Calculated properties

zinc-blende SiGe (F-43m), P on Ge's site next to interstitial O, an ordered alloy, charge +1, Cs symmetry, atom: the defect's O, with 1 Si and 1 Ge as neighbours
functional: r²SCAN
∠Si–O–Ge: 142 degrees